| compound | system | method | remark | initial-state contribution to the mean oxygen 1s binding-energy shift from the same atoms in the absence of the defect [eV] |
|---|---|---|---|---|
| amorphous InGaZnO4 (cooled at 3 K/ps) | 18 non-hydroxyl O atoms (those within 4 Å of the defect) at an O vacancy holding two H (charge +2; as one H on metal and a hydroxyl; the missing O was bonded to 2 In and 1 Zn; nearest metals In at 2.1 Å, Zn at 2.1 Å, In at 2.2 Å, Ga at 2.9 Å and Zn at 3.4 Å) | r²SCAN | not checked against measurements; a learned potential made the glass; without the cell's charged background, about 0.2 eV higher per unit of positive charge | 0.18 |